Compound, Space group, Method, ΔHf [eV/atom]
MnTi7Ta2O20, Cmmm, r2SCAN+U, -3.19